* amorphous-phase In2O3, In atom (bonded to 5 O; 3.99 Å from the defect) at interstitial H (charge +1; as a hydroxyl; nearest metals In at 2.4 Å, In at 2.7 Å, In at 2.7 Å, In at 2.8 Å and In at 2.8 Å): r2SCAN (remark: such values missed their lab check, which had only other elements; a learned potential made the glass) quadrupole coupling constant C_Q of ¹¹⁵In -157 MHz, asymmetry parameter of the nuclear quadrupole interaction 0.59
* amorphous mixed oxide of indium, gallium and zinc in the atomic proportions 3:2:1, In atom (bonded to 4 O; 3.29 Å from the defect) at an O vacancy holding one H (charge +1; as H on metal; the missing O was bonded to 1 In, 2 Ga and 1 Zn; nearest metals Ga at 1.9 Å, In at 2.4 Å, Zn at 2.5 Å, Ga at 2.6 Å and Ga at 3.5 Å): LAK on r2SCAN geometries (remark: such values missed their lab check, which had only other elements; a learned potential made the glass) quadrupole coupling constant C_Q of ¹¹⁵In 283 MHz
* amorphous In-Ga-Zn oxide (In:Ga:Zn = 3:1:1), In atom (bonded to 5 O at 2.06 to 2.23 Å), defect-free, quenched sample 8: r2SCAN with semicore states (remark: such values missed their lab check, which had only other elements; a learned potential made the glass) quadrupole coupling constant C_Q of ¹¹⁵In 259 MHz
* amorphous In-Ga oxide (In:Ga = 2:1), In atom (bonded to 6 O at 2.13 to 2.33 Å), defect-free, quenched sample 3: r2SCAN with semicore states (remark: such values missed their lab check, which had only other elements; a learned potential made the glass) quadrupole coupling constant C_Q of ¹¹⁵In 158 MHz
* amorphous mixed oxide of indium, gallium and zinc in the atomic proportions 10:1:1, In atom (bonded to 4 O; to 5 O without the defect; 2.52 Å from the defect) at an O vacancy holding one H (charge +1; as H on metal; the missing O was bonded to 3 In and 1 Ga; nearest metals Ga at 1.9 Å, In at 2.3 Å, In at 2.5 Å, In at 2.8 Å and In at 3.5 Å): r2SCAN (remark: such values missed their lab check, which had only other elements; a learned potential made the glass) quadrupole coupling constant C_Q of ¹¹⁵In 249 MHz, asymmetry parameter of the nuclear quadrupole interaction 0.68
* amorphous mixed oxide of indium, gallium and zinc in the atomic proportions 4:1:1, In atom (bonded to 6 O; 2.59 Å from the defect) at two interstitial H from a split H2 (charge 0; as one H on metal and a hydroxyl; the metals nearest to either H are In at 1.8 Å, In at 2.6 Å, In at 2.6 Å, In at 2.6 Å and In at 2.7 Å): LAK on r2SCAN geometries (remark: such values missed their lab check, which had only other elements; a learned potential made the glass) quadrupole coupling constant C_Q of ¹¹⁵In -285 MHz
* amorphous mixed oxide of indium, gallium and zinc in the atomic proportions 2:1:1, In atom (bonded to 5 O at 2.10 to 2.18 Å), defect-free, quenched sample 8: r2SCAN with semicore states (remark: such values missed their lab check, which had only other elements; a learned potential made the glass) quadrupole coupling constant C_Q of ¹¹⁵In 241 MHz
* amorphous mixed oxide of indium, gallium and zinc in the atomic proportions 5:1:6, In atom (bonded to 5 O; 3.62 Å from the defect) at an O vacancy holding one H (charge +1; as H on metal; the missing O was bonded to 2 In and 1 Ga; nearest metals Ga at 1.8 Å, In at 2.5 Å, In at 2.5 Å, Zn at 3.2 Å and In at 3.6 Å): r2SCAN (remark: such values missed their lab check, which had only other elements; a learned potential made the glass) quadrupole coupling constant C_Q of ¹¹⁵In 359 MHz, asymmetry parameter of the nuclear quadrupole interaction 0.78
* amorphous In-Ga-O with In:Ga = 1:2, In atom (bonded to 5 O at 2.10 to 2.17 Å), defect-free, quenched sample 5: LAK on r2SCAN geometries (remark: such values missed their lab check, which had only other elements; a learned potential made the glass) quadrupole coupling constant C_Q of ¹¹⁵In 183 MHz
* amorphous In-Ga-O with In:Ga = 1:1, In atom (bonded to 5 O; 3.57 Å from the defect) at an O vacancy holding one H (charge +1; as H on metal; the missing O was bonded to 1 In and 2 Ga; nearest metals Ga at 1.9 Å, In at 2.3 Å, Ga at 2.8 Å, In at 3.5 Å and In at 3.6 Å): LAK on r2SCAN geometries (remark: such values missed their lab check, which had only other elements; a learned potential made the glass) quadrupole coupling constant C_Q of ¹¹⁵In 414 MHz
* amorphous mixed oxide of indium, gallium and zinc in the atomic proportions 1:1:2, In atom (bonded to 5 O; to 6 O without the defect; 2.47 Å from the defect) at an O vacancy holding one H (charge +1; as H on metal; the missing O was bonded to 1 In, 1 Ga and 2 Zn; nearest metals Ga at 1.8 Å, Zn at 2.2 Å, In at 2.5 Å, Zn at 2.9 Å and Ga at 3.2 Å): r2SCAN (remark: such values missed their lab check, which had only other elements; a learned potential made the glass) quadrupole coupling constant C_Q of ¹¹⁵In 426 MHz, asymmetry parameter of the nuclear quadrupole interaction 0.50
* amorphous In-Zn oxide (In:Zn = 1:5), In atom (bonded to 5 O; to 6 O without the defect; 2.82 Å from the defect) at interstitial H (charge -1; as H on metal; nearest metals Zn at 1.7 Å, In at 1.9 Å, In at 2.8 Å, Zn at 2.8 Å and Zn at 2.9 Å): LAK on r2SCAN geometries (remark: such values missed their lab check, which had only other elements; a learned potential made the glass; usually not the lowest form at this charge) quadrupole coupling constant C_Q of ¹¹⁵In -196 MHz
* amorphous In-Ga-O with In:Ga = 3:1, In atom (bonded to 5 O; to 6 O without the defect; 2.47 Å from the defect) at an O vacancy holding two H (charge +2; as one H on metal and a hydroxyl; the missing O was bonded to 4 In; nearest metals In at 2.2 Å, In at 2.2 Å, In at 2.2 Å, In at 2.7 Å and In at 3.8 Å): LAK on r2SCAN geometries (remark: such values missed their lab check, which had only other elements; a learned potential made the glass) quadrupole coupling constant C_Q of ¹¹⁵In -211 MHz
* amorphous In-Zn-O with In:Zn = 1:2, In atom (bonded to 5 O at 2.09 to 2.21 Å), defect-free, quenched sample 3: r2SCAN with semicore states (remark: such values missed their lab check, which had only other elements; a learned potential made the glass) quadrupole coupling constant C_Q of ¹¹⁵In 233 MHz
* amorphous mixed oxide of indium, gallium and zinc in the atomic proportions 2:3:1, In atom (bonded to 5 O at 2.11 to 2.19 Å), defect-free, quenched sample 6: r2SCAN with semicore states (remark: such values missed their lab check, which had only other elements; a learned potential made the glass) quadrupole coupling constant C_Q of ¹¹⁵In 354 MHz
* amorphous In-Zn-O with In:Zn = 5:1, In atom (bonded to 6 O at 2.11 to 2.27 Å), defect-free, quenched sample 7: LAK on r2SCAN geometries (remark: such values missed their lab check, which had only other elements; a learned potential made the glass) quadrupole coupling constant C_Q of ¹¹⁵In 122 MHz
* amorphous mixed oxide of indium, gallium and zinc in the atomic proportions 2:1:3, In atom (bonded to 5 O; 3.53 Å from the defect) at an O vacancy (charge 0; the missing O was bonded to 1 Ga and 2 Zn; nearest metals Ga at 1.4 Å, Zn at 1.5 Å, Zn at 2.1 Å, Zn at 3.1 Å and In at 3.5 Å): HSE06 on r2SCAN geometries (remark: such values missed their lab check, which had only other elements; a learned potential made the glass) quadrupole coupling constant C_Q of ¹¹⁵In -306 MHz
* amorphous In-Zn-O with In:Zn = 2:1, In atom (bonded to 5 O at 2.05 to 2.23 Å), defect-free, quenched sample 7: LAK on r2SCAN geometries (remark: such values missed their lab check, which had only other elements; a learned potential made the glass) quadrupole coupling constant C_Q of ¹¹⁵In -151 MHz
* amorphous InGaZnO4, In atom (bonded to 6 O; to 5 O without the defect; 2.73 Å from the defect) at interstitial H (charge +1; as a hydroxyl; nearest metals Ga at 2.6 Å, In at 2.7 Å, In at 2.7 Å, Ga at 3.0 Å and Zn at 3.4 Å): LAK on r2SCAN geometries (remark: such values missed their lab check, which had only other elements; a learned potential made the glass; includes a lasting rearrangement of the glass) quadrupole coupling constant C_Q of ¹¹⁵In -280 MHz
* amorphous In-Zn-O with In:Zn = 1:3, In atom (with a share of the trapped electrons; neighbours O at 2.15, 2.18, 2.33 and 2.50 Å; H at 2.40 Å; nearest metal Zn at 2.94 Å; 1.75 Å from the defect) at an O vacancy holding one H (charge -1; as H on metal; the missing O was bonded to 1 In and 3 Zn; nearest metals In at 1.7 Å, Zn at 1.9 Å, Zn at 2.0 Å, Zn at 2.2 Å and Zn at 3.1 Å): r2SCAN (remark: such values missed their lab check, which had only other elements; a learned potential made the glass; it may ionize in a larger cell; metals trap two of the electrons, and in HSE06 such forms are almost never as stable as charge +1) quadrupole coupling constant C_Q of ¹¹⁵In -279 MHz, asymmetry parameter of the nuclear quadrupole interaction 0.55
* amorphous In-Ga-O with In:Ga = 1:5, In atom (bonded to 5 O at 2.06 to 2.21 Å), defect-free, quenched sample 5: LAK on r2SCAN geometries (remark: such values missed their lab check, which had only other elements; a learned potential made the glass) quadrupole coupling constant C_Q of ¹¹⁵In -220 MHz
* amorphous In-Zn-O with In:Zn = 1:1, In atom (bonded to 6 O at 2.09 to 2.27 Å), defect-free, quenched sample 7: LAK on r2SCAN geometries (remark: such values missed their lab check, which had only other elements; a learned potential made the glass) quadrupole coupling constant C_Q of ¹¹⁵In 161 MHz